Computed values

In2Ga2P3As in Amm2, neutral Ga vacancy (next to 2 As and 2 P), 32-atom cell by DFT (r2SCAN) => mean outward shift of the defect site's first shell of neighbours -0.156 Å, largest shift of a host atom 0.261 Å
CuF5Fr2 in P4/mmm, #123, neutral francium-site vacancy, periodic cell with 32 atoms by DFT (r2SCAN) => mean outward shift of the defect site's first shell of neighbours 0.091 Å, largest shift of a host atom 0.298 Å